Computed values

Formula, Space group, Theory, Remark, Energy of mixing from GaP and AlP in the F-43m structure [meV/atom]
ordered Al₀.₇₅Ga₀.₂₅P, P4̄3m, DFT (r2SCAN), doubtful: it includes the strain energy of another functional's geometry, 1.843